Calculated properties

Compound, Symmetry, System, Theory, Remark, Result
NaHgBiBr3Cl3, P1, -, r2SCAN+D4, doubtful: it includes the strain energy of another functional's geometry, formation energy -1.19 eV per atom
ilmenite-type ZnSnO3, R-3, -, r2SCAN+D3(BJ)-ATM, -, volume 11.3 Å³ per atom
VPd, Pmma, "+1.5% strain along the [100] axis, no transverse cell relaxation", HSE12, -, lowest optical phonon at the zone centre (negative if imaginary) -351.2 cm⁻¹
CaB2C2, Pnnm, -, r2SCAN meta-GGA, -, volume 11.0 Å³ per atom
CsGeSb, P3m1, -, DFT (PBEsol), -, shear modulus (Hill average) 15.36 GPa; Young's modulus (Hill average) 38.97 GPa; elastic constant C11 55.03 GPa; elastic constant C12 16.50 GPa; elastic constant C13 18.27 GPa; elastic constant C33 38.84 GPa
BaCa4Mg, P4/mmm, -, HSE06 hybrid DFT, doubtful: it relaxed to a cell whose proportions differ from the given one's by over 8%, theoretical band gap 0.00 eV
TaWMo2C4, P2/m, -, PET-OMat-S (machine-learned potential), -, shear modulus (Hill average) 156.7 GPa; Young's modulus (Hill average) 404.9 GPa; Poisson's ratio (Hill average) 0.292; longitudinal speed of sound in a polycrystal 6.724 km/s; transverse speed of sound in a polycrystal 3.646 km/s; elastic Debye temperature 550.6 K
A15 Nb3Pt, Pm-3n, -, DFT (PBEsol), -, Poisson's ratio (Hill average) 0.325; longitudinal speed of sound in a polycrystal 5.425 km/s; transverse speed of sound in a polycrystal 2.764 km/s; elastic Debye temperature 359.6 K